Simulation summary

Task: estimate the HSE06-D3(BJ)//r2SCAN+rVV10 result for the reaction Al* + 3 F* + Hhfac(g) → Al vacancy + AlF2(hfac)(g) + HF(g) at a top Al atom (originally bonded to 5 F) on amorphous AlF3 (1.39 nm² cell) (remark: r2SCAN+rVV10 missed its lab check on which materials etch; one site of one small amorphous model).
Answer: ΔE_rxn per atom removed (overall reaction) 3.00 eV

Task: estimate the rev-vdW-DF2//r2SCAN+rVV10 result for the etch reaction HfF4(s) + 4 HBr(g) → HfBr4(g) + 4 HF(g) of HfF4 bulk in C2/c (remark: only r2SCAN+rVV10 has a lab check's verdict).
Answer: ΔE_rxn per atom removed (overall reaction) 2.85 eV

Task: estimate the rev-vdW-DF2//r2SCAN+rVV10 result for the reaction Hf* + 4 F* + 3 CH3COOH(g) → Hf vacancy + HfF(CH3COO)3(g) + 3 HF(g) at a top Hf atom (originally bonded to already come out onto the surface, 6.3 Å from its site, and has 6 F) on F-covered monoclinic HfO2(-111), 18.3 F atoms/nm² (in a rebuilt form of the surface, 1.31 nm² cell) (remark: r2SCAN+rVV10 missed its lab check on which materials etch; the surface has many rebuilt forms, and lower ones may exist; the surface is metastable, as it has a lower form).
Answer: ΔE_rxn per atom removed (overall reaction) 2.57 eV

Q: What does ωB97M-V//r2SCAN+rVV10 give for the reaction Al* + 3 F* + H(Me2amd)(g) → Al vacancy + AlF2(Me2amd)(g) + HF(g) (Me2amd = N,N'-dimethylacetamidinate) at a top Al atom (originally bonded to 3 F and 3 O) on fluorine-passivated α-Al2O3(0001) with 10.2 fluorine atoms per nm² (in a rebuilt form of the surface, 1.37 nm² cell) (remark: r2SCAN+rVV10 missed its lab check on which materials etch; the starting site has a lower form; the surface has many rebuilt forms, and lower ones may exist)?
A: The ΔE_rxn per atom removed (overall reaction) is 4.19 eV.

Q: What does rev-vdW-DF2//r2SCAN+rVV10 give for the etch reaction ZrF4(s) + 4 NH3(g) → Zr(NH2)4(g) + 4 HF(g) of ZrF4 bulk in C2/c (remark: only r2SCAN+rVV10 has a lab check's verdict)?
A: The ΔE_rxn per atom removed (overall reaction) is 7.01 eV.

Q: What does RPBE//r2SCAN+rVV10 give for the reaction La* + 3 F* + Hhfac(g) → La vacancy + LaF2(hfac)(g) + HF(g) at a top La atom (originally bonded to 9 F) on LaF3(0001) (1.33 nm² cell) (remark: r2SCAN+rVV10 missed its lab check on which materials etch)?
A: The ΔE_rxn per atom removed (overall reaction) is 2.72 eV.